Calculated properties

bare Cu(111), reaction SiMe2(NMe2)2 → C6H17N2Si* + H* (by C-H scission; SiMe2(NMe2)2 = bis(dimethylamino)dimethylsilane), 0.88 nm² cell, gas at 10 Pa | transition-state theory on optB88-vdW//r2SCAN+rVV10 (remark: r2SCAN+rVV10 missed its lab check on sticking probabilities; assumes that the H is carried off) | lg(r_net / s⁻¹) per site, competing pathways excluded, T = 150 °C -0.4 | lg(r_net / s⁻¹) per site, competing pathways excluded, T = 250 °C -0.5 | lg(r_net / s⁻¹) per site, competing pathways excluded, T = 350 °C -0.6 | lg(r_net / s⁻¹) per site, competing pathways excluded, T = 450 °C -0.6
TiRh3 (Pm-3m), r2SCAN structure | r2SCAN + SOC + Boltzmann transport with a constant mean free path (remark: not checked against measurements) | relative resistivity change in a transverse magnetic field (orbital effect, averaged over three axes, B times mean free path of 100 T nm) 0.37 % | relative resistivity change in a transverse magnetic field (orbital effect, averaged over three axes, B times mean free path of 1000 T nm) 18 % | longitudinal orbital MR ratio [ρ(B) − ρ(0)]/ρ(0) at Bℓ = 100 T nm, three-axis mean 0.11 % | longitudinal orbital MR ratio [ρ(B) − ρ(0)]/ρ(0) at Bℓ = 1000 T nm, three-axis mean 3.7 %
amorphous phase of In-Ga-Zn-O with 1:2:1 cation stoichiometry, Ga atom (bonded to 4 O; to 5 O without the defect; 2.50 Å from the defect) at an O vacancy holding one H (charge +1; as H on metal; the missing O was bonded to 1 In, 2 Ga and 1 Zn; nearest metals Ga at 1.8 Å, In at 2.0 Å, Ga at 2.5 Å, Zn at 2.6 Å and Ga at 3.7 Å) | DFT (r2SCAN) (remark: not checked against measurements; a learned potential made the glass; without the cell's charged background, about 0.2 eV higher per unit of positive charge; with the core hole its sign may differ) | initial-state Ga 1s core-level shift (CLS) from the mean Ga binding energy in the defect-free film 0.25 eV | Ga 1s binding energy shift without final-state effects, relative to the same atom in the absence of the defect 0.14 eV
amorphous Ga-Zn oxide (Ga:Zn = 2:1), Ga atom (bonded to 5 O; to 4 O without the defect; 2.83 Å from the defect) at interstitial H (charge -1; as a hydroxyl; nearest metals Zn at 2.4 Å, Zn at 2.5 Å, Zn at 2.6 Å, Zn at 2.8 Å and Ga at 2.8 Å) | LAK on r2SCAN geometries (remark: such values missed their lab check; a learned potential made the glass; metals trap two of the electrons, and in HSE06 such forms are almost never as stable as charge +1; includes a lasting rearrangement of the glass) | ⁷¹Ga quadrupolar coupling constant C_Q -14.9 MHz